DFT results

| crystal | case | theory | remark | log10 of the reaction probability per collision from the gas (300 °C, if the layer doesn't block it) |
|---|---|---|---|---|
| the reaction CH3CH2OH* → CH3CHOH* + H* on Ru(0001) precovered with 1.9 chd per nm² | 1.59 nm² cell, chd: 1,3-cyclohexadiene | harmonic transition-state theory on RPBE//rev-vdW-DF2 | any barrier to entering the layer is left out | -13.9 |
| CH3OH* → CH3O* + H* on Mo(321) already carrying 1.2 × 10¹⁴ C6H6/cm² | cell cross-section 1.67 nm^2 | harmonic transition-state theory on RPBE//rev-vdW-DF2 | any barrier to entering the layer is left out | -3.1 |
| the reaction Rh(CH2CHCHCH2)(Cp)* → Rh(CH2CHCHCH2)* + (Cp)* on Rh(111) precovered with 12.7 H per nm² | 1.57 nm² cell | harmonic transition-state theory on rev-vdW-DF2 | this method missed its lab check on clean surfaces' barriers; may be too fast, as any rise to the separated fragments isn't counted | 0.0 |